Computed values

When monoclinic CrFe₃As₄ [Pm, monoclinic] is calculated with DFT (r2SCAN), the density of states at the Fermi energy is 0.52 per eV per atom.

When monoclinic BaAgBSe₃ [C2/m, monoclinic] is calculated with r2SCAN+rVV10 shifted to the HSE06 gap, the calculated absorption onset relative to the band gap is 0.05 eV, the E_onset (direct absorption, α = 10/μm) is 3.07 eV, the direct contribution to the absorption coefficient at 589 nm is 5.5 per μm and the ideal solar cell efficiency for a 0.5 μm thick absorber with direct absorption only is 24.7 %.